Computed values

ordered Si0.5Sn0.5 [P-3m1], (10-10) face, hydrogen-terminated film, 3.7 Å thick by SevenNet-l3i5 (machine-learned potential) => surface energy referenced to the bulk and molecular H2 0.385 J/m^2
SnGe2 [Imma], (110) face, hydrogen-terminated film, 11.9 Å thick by DFT-r2SCAN => surface energy referenced to the bulk and molecular H2 0.360 J/m^2
Ge5Si [P2_1/m], (010) face, hydrogen-terminated film, 8.0 Å thick by optB88-vdW (remark: doubtful: it includes the strain energy of another functional's geometry) => surface energy referenced to the bulk and molecular H2 0.428 J/m^2
ordered Sn0.5Ge0.25Si0.25 [P-3m1], (10-10) face, hydrogen-terminated film, 3.7 Å thick by DFT-HSE06 (remark: doubtful: it includes the strain energy of another functional's geometry) => surface energy referenced to the bulk and molecular H2 0.175 J/m^2
ordered Sn0.5Ge0.5 [P6_3mc], (10-10) face, hydrogen-terminated film, 11.2 Å thick by MACE-MPA-0 (machine-learned potential) => surface energy referenced to the bulk and molecular H2 0.335 J/m^2
Sn3Ge4 [C2/m], (100) face, hydrogen-terminated film, 14.1 Å thick by r2SCAN+SOC (remark: doubtful: it includes the strain energy of another functional's geometry) => surface energy referenced to the bulk and molecular H2 0.412 J/m^2
Sn2SiGe3 [I-4m2], (100) surface, 6.3 Å film, hydrogen-capped by PET-OMat-S (machine-learned potential) => surface energy referenced to the bulk and molecular H2 0.249 J/m^2
Ge3Si2C [I-4m2], (100) face, hydrogen-terminated film, 5.5 Å thick by MACE-MPA-0 (machine-learned potential) => surface energy referenced to the bulk and molecular H2 -0.201 J/m^2
SnGe4Si [Cm], (010) surface, 4.1 Å film, hydrogen-capped by DFT-r2SCAN => surface energy referenced to the bulk and molecular H2 0.292 J/m^2
Si [C2/m], (010) face, hydrogen-terminated film, 7.7 Å thick by DFT-r2SCAN => surface energy referenced to the bulk and molecular H2 0.138 J/m^2
SnGe3 [R3m], (11-20) surface, 4.2 Å film, hydrogen-capped by DFT-r2SCAN => surface energy referenced to the bulk and molecular H2 0.328 J/m^2
Ge2Si [P2/m], (100) face, hydrogen-terminated film, 10.3 Å thick by vdW-DF3-opt2 (remark: doubtful: it includes the strain energy of another functional's geometry) => surface energy referenced to the bulk and molecular H2 0.529 J/m^2